DFT results

At the HSE06+BSE level, PbC2O4 [C2/c] (-0.8% biaxial strain in the (010) plane) shows an exciton binding energy (lowest direct state) of 1.469 eV, an energy of the first bright exciton of 3.092 eV and an index of refraction n at a wavelength of 589 nm accounting for electron-hole attraction of 2.093.
According to r2SCAN, Na2TlNbO4 (sodium thallium niobium oxide) [I-42m] (ε_biax = -1% in the (110) plane) has an average volume per atom of 16 Å³ per atom.
At the r2SCAN level, Ba4 Bi1 Br1 Te2 [I4/mmm] (remark: doubtful) shows an effective mass of electrons of 0.38 mₑ.
According to SevenNet-0 (machine-learned potential), Ag1 Ba1 P1 S4 [I-4] (remark: without LO-TO splitting) has a maximum zone-center phonon frequency (no LO-TO splitting) of 473 cm^-1.
At the r2SCAN level, Ti3Nb2Mo2 [C2/m] shows an average volume per atom of 17 Å³ per atom.
At the vdW-DF-C09 level, the Pd-Au-In compound Pd4AuIn [C2/m] shows a calculated band gap Eg of 0.0 eV.
At the PBEsol level, FrLiHgTe2 (francium lithium mercury telluride) [I-4m2] shows a lowest Γ-point phonon frequency excluding acoustic modes (imaginary reported as negative) of 38.52 cm^-1, an E_onset (α = 10 μm⁻¹) of 1.748 eV, a power reflection coefficient at 589 nm of 29.84 %, a n at 589 nm of 3.179, an imaginary part of the refractive index at 589 nm of 0.814 and a n at 193 nm of 1.086.
According to PBEsol+D3(BJ), C22H10Cl4N2 [P-1] (remark: doubtful) has a directionally averaged hole effective mass (harmonic mean) of 3.047 mₑ.
According to MACE-MPA-0 (machine-learned potential), the Ca-Nd-Pd compound Ca3NdPd4 [P4/mmm] has a Hill-averaged shear modulus GH of 22.93 GPa, a Young's modulus E in the Hill approximation of 60.73 GPa, a single-crystal elastic constant C11 of 86.30 GPa, a single-crystal elastic constant C12 of 44.37 GPa, a single-crystal elastic constant C13 of 42.32 GPa and a single-crystal elastic constant C33 of 87.52 GPa.
At the PET-OMat-S (machine-learned potential) level, the Zr-Ag compound ZrAg3 [Pm-3m] (cell parameters taken from VAg3) shows a K0 of 154 GPa.
At the HSE12s level, the Ba-Ca-Rh-Cu compound BaCa3Rh6Cu2 [R3m] (-2.4% strain applied along the [0001] axis) shows an average volume per atom of 18 Å³ per atom.
According to PET-MAD-S 1.6 (machine-learned potential), the Sc-Au-In compound Sc2AuIn3 [P3m1] has an average volume per atom of 22 Å³ per atom.